| crystal | space group | system | theory | remark | magnetization M [μB per atom] |
|---|---|---|---|---|---|
| orthorhombic CoPd(100) surface | No. 59 | thickness t = 5.3 Å | optB88-vdW | - | 1.10 |
| rhombohedral Ge₂MoCrTe₆ | No. 146 | free-standing 2D crystal, 1 ML | GGA-PBE | - | 0.60 |
| orthorhombic MnAs(100) surface | No. 62 | thickness t = 10.8 Å | GGA-PBE | - | 1.23 |
| Co2PtPd | Pmmm | (110) surface, 4.4 Å film | GGA-PBEsol | - | 1.21 |
| orthorhombic MnFe₂(010) surface | No. 65 | thickness t = 6.0 Å | GGA-PBE | doubtful | 1.91 |
| ZnCo₃Br₈ | - | free-standing 2D crystal | LDA | - | 0.75 |
| bcc Fe(001) surface | - | thickness t = 4.2 Å | GGA-PBE | - | 2.79 |
| orthorhombic ZrCoH₃(100) surface | No. 63 | thickness t = 7.1 Å | GGA-PBE | - | 0.16 |